{"compound": "activated complex for carbon diffusion into the (111) face of molybdenum", "system": "1.9 C atoms/nm², between its most stable site up to 2.15 Å deep and that 2.15 to 4.3 Å deep", "method": "rev-vdW-DF2", "ν⊥(C) (lower of two modes perpendicular to the path, fixed host) [cm-1]": 608, "C local vibrational mode (LVM) frequency, higher of two normal to the migration path, host frozen [cm-1]": 696}
{"compound": "OH-terminated SiO2(101) (α-cristobalite, single silanols, 4.9 OH nm⁻²)", "system": "etch step (*O)SiF2(CH3) + H2O(g) → *OH + SiF2(CH3)(OH)(g) (H2O breaking the last Si-O back bond), 1.63 nm² cell", "method": "r2SCAN+rVV10", "remark": "this method missed its lab check on barriers", "activation energy from the adsorbed state [eV]": 1.55, "TS energy relative to isolated reactants [eV]": 0.84, "Ea,rev (from adsorbed products) [eV]": 1.22}
{"compound": "the reaction Rh(MeCp)(chd)* → Rh(chd)* + (MeCp)* on Rh(111) precovered with 7.6 O per nm²", "system": "1.57 nm² cell, chd: 1,3-cyclohexadiene", "method": "harmonic transition-state theory on rev-vdW-DF2", "remark": "this method missed its lab check on clean surfaces' barriers; the layer has a lower arrangement that the search missed; the search may have missed a lower arrangement of the layer; any barrier to entering the layer is left out; may be too fast, as any rise to the separated fragments isn't counted", "log10 of the probability of reaction per impinging gas molecule at 300 °C, provided the layer does not block it": -3.9}
{"compound": "beta-silicon nitride", "system": "substitutional B impurity at the Si site neighboring a substitutional Ge impurity at the Si site (B_{Si}–Ge_{Si}), charge 0, spin 1/2, about Cs symmetry, nucleus: N with 1 B at 1.69 Å, 1 Si at 1.81 Å and 1 Ge at 1.89 Å, with the most spin", "method": "HSE", "principal component of A(¹⁴N) with the smallest absolute value [MHz]": -4.01, "principal component of A(¹⁴N) with the second-largest magnitude [MHz]": -4.75, "largest-magnitude principal value of the ¹⁴N hyperfine tensor [MHz]": 107, "core-polarization contribution to the ¹⁴N isotropic hyperfine coupling constant [MHz]": -37.7}